Compound  Symmetry  System  Functional  Remark  Result  observed
orthorhombic Cr₃V  Cmcm  (001) surface, 4.0 Å thin film  optPBE-vdW  doubtful: it includes the strain energy of another functional's geometry  surface energy γ 3.16 J/m²  -
monoclinic PtCoIr₂Ge₄Si₄  P2/m  -  DFT-LDA  -  density of electronic states g(E) within roughly 0.4 eV on either side of the Fermi level 0.316 states/eV per atom  -
In5Ga3Te3Se5  P1  neutral Te vacancy (site 3 of 3), 32-atom cell, from the pure elements  PET-MAD-S 1.6+D3(BJ) (machine-learned potential)  -  defect formation energy 2.34 eV  -
orthorhombic AuPd₂Ca₃  Cmmm  neutral Au vacancy defect (VAu), periodic cell with 24 atoms  DFT-LDA  -  density of electronic states g(E) within roughly 0.4 eV on either side of the Fermi level 0.387 states/eV per atom  -
K2SnTeO6  R3  neutral K vacancy (site 2 of 2), 40-atom cell, from the pure elements  DFT (PBEsol)  -  defect formation energy 4.63 eV  -
tetragonal Ir₆FeRu  P4/mmm  Os incorporated on the Fe sublattice (OsFe), on 1 of 4 sublattice sites  OFR2  -  density of electronic states g(E) within roughly 0.4 eV on either side of the Fermi level 0.930 states/eV per atom; spin polarization ratio near the Fermi energy 3.94 %; net spin magnetic moment per cell 3.038 μB; maximum local spin moment 2.950 μB  -
monoclinic USb₂O₆  C2/m  2D sheet, 2-layer stack  rVV10  -  E_vac − E_CBM 4.51 eV  -
monoclinic potassium metatantalate (KTaO₃)  C2/m  neutral K vacancy defect (VK), periodic cell with 30 atoms  hybrid DFT (HSE06)  -  mean outward NN displacement Δr around the defect 0.060 Å; maximum displacement of a host atom from its unrelaxed position 0.977 Å  -
monoclinic WV₉  P2₁/m  (010) surface, 6.3 Å thin film  r²SCAN+SOC  -  WF 4.89 eV  -
orthorhombic IrZrAs  Imm2  neutral native As interstitial (Asᵢ), periodic cell with 24 atoms  DFT (r2SCAN)  -  maximum displacement of a host atom from its unrelaxed position 0.425 Å  -
orthorhombic SnGe₆Si  Amm2  neutral Ge vacancy defect (VGe) (site 3 of 4), periodic cell with 32 atoms  DFT (r2SCAN)  -  mean outward NN displacement Δr around the defect -0.117 Å; maximum displacement of a host atom from its unrelaxed position 0.128 Å  -
Y6PdBi2  P-62m  (10-10) surface, 21.7 Å film  DFT (r2SCAN)  -  WF 3.03 eV  -
orthorhombic RhIr₅  Amm2  (110) surface, 4.6 Å thin film  DFT (PBEsol)  -  surface energy γ 3.02 J/m²  -
orthorhombic Rh₄Ir₅  Immm  -  MACE-MPA-0 (machine-learned potential)  -  minimum optical phonon frequency ω_min at the Γ point (imaginary modes negative) 97.64 cm⁻¹  -
tetragonal TlAgI₂  I4/mcm  neutral Li at an interstitial site (Liᵢ), relative to the pure elements, supercell of 32 atoms  DFT (r2SCAN)  -  defect formation energy -0.24 eV  -
tetragonal Pd₂Fe₃  P4/mmm  -  PET-OMat-S (machine-learned potential)  -  shear modulus (VRH average) 61.39 GPa; aggregate Young's modulus Y (VRH) 162.6 GPa; elastic tensor component C11 246.0 GPa; elastic tensor component C12 69.06 GPa; elastic tensor component C13 136.2 GPa; elastic tensor component C33 222.2 GPa  -
HfPtPd2  I4/mmm  (100) surface, 5.9 Å film  BEEF-vdW  -  WF 4.53 eV  -
trigonal GST147  -  -  DFT (r2SCAN)  -  computed largest gap near EF 0.370 eV; computed energy of the lowest unoccupied state relative to the highest occupied state 0.370 eV  GeSb4Te7 (amorphous): optical gap 0.5 eV (film, optical transmission)
monoclinic Hf₂S₃Te  C2/m  2D sheet, 3-layer stack  rev-vdW-DF2  doubtful: the gap is so narrow that the bands may be crossed or inverted  computed lowest direct band-gap energy E_dir 0.229 eV  -
FeCoZn  -  (110) film, about 10 Å thick, with Ir for the outermost Co  hybrid DFT (HSE06)  -  computed Eg 0.00 eV  -
hexagonal Rh₆MnCr  P-6m2  -  hybrid DFT (HSE06)  -  density of electronic states g(E) within roughly 0.4 eV on either side of the Fermi level 0.847 states/eV per atom; spin polarization ratio near the Fermi energy 33.82 %; maximum local spin moment 4.285 μB  -
CaY2O4  Fd-3m  -  DFT (PBEsol)  -  K0 121 GPa  -
A15 Nb3Al  Pm-3n  -  PBEsol+DMFT  -  largest lasting magnetic moment of any d shell in the paramagnetic regime 0.176 μB; highest instantaneous on-site magnetic moment of the d electrons 1.744 μB  -
trigonal PbZr₂SrBa₂O₉  P-3m1  -  DFT-LDA  doubtful: it includes the strain energy of another functional's geometry  formation energy referenced to the P-3m1 phases of Ba₃Zr₂PbO₉ and Sr₃Zr₂PbO₉ -0.220 meV per atom  -
tetragonal AlGaIn₂N₄  P-42m  Sn incorporated on the Ga sublattice (SnGa), on 1 of 4 sublattice sites  DFT-LDA  doubtful: it includes the strain energy of another functional's geometry  ΔE_sub 1.82 eV  -
rhombohedral SnPbS₂  R3m  Sb incorporated on the S sublattice (SbS) (6-fold site), on 1 of 14 sublattice sites  rVV10  -  ΔE_sub 1.83 eV  -
tetragonal Al₅NiHf  P4/mmm  Ti incorporated on the Hf sublattice (TiHf), on 1 of 4 sublattice sites  optB88-vdW  doubtful: it includes the strain energy of another functional's geometry  ΔE_sub 0.06 eV  -
In2Al3P2As3  Cm  Te substituting for P (next to 4 Al), 1 in 6  PET-MAD-S 1.6 (machine-learned potential)  -  ΔE_sub 0.40 eV  -
cubic cadmium polonide (CdPo)  F-43m  (110) surface, 11.8 Å thin film  hybrid DFT (HSE06)  -  E_vac − E_CBM 4.09 eV  -
hexagonal Mo₃WS₄Te₄  P-6m2  Br incorporated on the S sublattice (BrS) (next to 3 Mo), on 1 of 16 sublattice sites  r²SCAN+rVV10  -  ΔE_sub 1.08 eV  -
tetragonal NiPt₈  I4/mmm  -  DFT (r2SCAN)  -  mean atomic volume 14.9 A^3/atom  -
monoclinic Ni₂PtFe₄Mn  Cm  -  DFT (PBEsol)  -  cell parameter a 16.99 Å; b 2.725 Å; lattice parameter c 4.227 Å; density ρ 10.31 g/cm3; nearest-neighbor distance averaged over all atoms 2.424 Å; conventional unit-cell parameter β 103.5 degrees  -